DFT results

compound & space group & case & method & remark & result \\
\hline
CuAlTeO6 & P42nm & (101) surface, ending in O over Al, from the bulk band edges & hybrid DFT (HSE06) & - & EA 6.10 eV \\
ScWN3 & P21/m & N on W's site & r2SCAN with HSE06 band edges & - & luminescence band width at 300 K for capture of an electron by the defect with charge 0 0.48 eV \\
BaC2O4·2H2O & P21/c & neutral H vacancy, site 4e at 0.46 0.24 0.47, H-rich & r2SCAN+rVV10 & - & unrelaxed E$_{form}$ 3.26 eV; ΔM$_{tot}$ 1 Bohr magnetons \\
Hg1 Mg3 Se4 & P-43m, No. 215 & vacancy on the Se sublattice, at the chemical potential limit most favorable to the defect & r2SCAN+rVV10 with HSE06 band edges & further charges may be stable & formation energy with the Fermi level at midgap 2.34 eV \\